Computed values

PBE+D3(BJ) run on MoTiS4 (space group Pm, #6), two-dimensional (2D) nanosheet, N = 2 layers finished: mean nearest-neighbour distance = 2.401 Å, separation of the outermost nuclei along the surface normal = 8.948 Å, avg. interlayer spacing = 5.853 Å
DFT-PBEsol run on SnNi (space group Pnma, #62), (001)-oriented surface, 8.7 Å thick film finished: mean nearest-neighbour distance = 2.520 Å, film thickness (nucleus to nucleus) = 7.001 Å, shortest interatomic contact = 2.505 Å
DFT-PBEsol run on TaScB2 (space group Pmn21, #31), (100)-oriented surface, 9.4 Å thick film finished: mean nearest-neighbour distance = 2.070 Å, film thickness (nucleus to nucleus) = 8.267 Å, shortest interatomic contact = 1.736 Å
DFT-PBEsol run on Al6C3SeS2, (10-10) film, about 10 Å thick ({11-20} on the underlying hexagonal axes), with Sc for the outermost Al finished: mean nearest-neighbour distance = 2.036 Å, separation of the outermost nuclei along the surface normal = 9.507 Å, minimum distance d_min from a substitution site to any atom in the rest of the slab = 1.948 Å
DFT-PBEsol run on Pb2P2S7 (space group C2), (001) surface, 21.8 Å film finished: mean nearest-neighbour distance = 2.170 Å, film thickness (nucleus to nucleus) = 20.47 Å, shortest interatomic contact = 1.965 Å
DFT-PBE run on W3SiGe5 (space group Fmm2, #42), (010)-oriented surface, 21.2 Å thick film finished: mean nearest-neighbour distance = 2.622 Å, film thickness (nucleus to nucleus) = 19.15 Å, shortest interatomic contact = 2.497 Å
DFT-PBEsol run on Ti2N2O (space group Cmc21, #36), (010)-oriented surface, 9.0 Å thick film finished: mean nearest-neighbour distance = 1.812 Å, film thickness (nucleus to nucleus) = 8.712 Å, shortest interatomic contact = 1.752 Å
DFT-PBE run on MoWN (space group Imma, #74), (110)-oriented surface, 7.5 Å thick film finished: mean nearest-neighbour distance = 2.032 Å, film thickness (nucleus to nucleus) = 6.434 Å, shortest interatomic contact = 1.907 Å
DFT-PBEsol run on PdNi (space group P-6m2), (11-20) surface, 8.0 Å film finished: mean nearest-neighbour distance = 2.439 Å, film thickness (nucleus to nucleus) = 6.763 Å, shortest interatomic contact = 2.349 Å
DFT-PBE run on Al2AsSb (space group R3m, #160), (11-20)-oriented surface, 10.6 Å thick film finished: mean nearest-neighbour distance = 2.522 Å, film thickness (nucleus to nucleus) = 9.312 Å, shortest interatomic contact = 2.446 Å
DFT-PBEsol run on hcp copper, (0001)-oriented surface, 12.3 Å thick film finished: mean nearest-neighbour distance = 2.523 Å, film thickness (nucleus to nucleus) = 10.30 Å, shortest interatomic contact = 2.520 Å
DFT-r2SCAN run on niobium hemicarbide (space group Pnma, #62), (100)-oriented surface, 21.7 Å thick film finished: mean nearest-neighbour distance = 2.163 Å, film thickness (nucleus to nucleus) = 20.51 Å, shortest interatomic contact = 2.086 Å
DFT-PBEsol run on SnMg3, thin (0001)-oriented layer, ≈10 Å thick, Mg → Cd substitution at the outermost Mg sites finished: mean nearest-neighbour distance = 3.105 Å, separation of the outermost nuclei along the surface normal = 7.830 Å, minimum distance d_min from a substitution site to any atom in the rest of the slab = 3.144 Å
DFT-PBE run on NiMo, thin (001)-oriented layer, ~11 Å thick ({001} of the parent tetragonal lattice), outermost Mo replaced by W finished: mean nearest-neighbour distance = 2.517 Å, separation of the outermost nuclei along the surface normal = 9.219 Å, minimum distance d_min from a substitution site to any atom in the rest of the slab = 2.446 Å
DFT-PBEsol run on AlCo2Ti (space group P4/mmm, #123), (110)-oriented surface, 6.2 Å thick film finished: mean nearest-neighbour distance = 2.432 Å, film thickness (nucleus to nucleus) = 4.321 Å, shortest interatomic contact = 2.353 Å
DFT-PBEsol run on rock-salt ScN (space group Fm-3m), (110) surface, 7.9 Å film finished: mean nearest-neighbour distance = 2.143 Å, film thickness (nucleus to nucleus) = 6.137 Å, shortest interatomic contact = 2.113 Å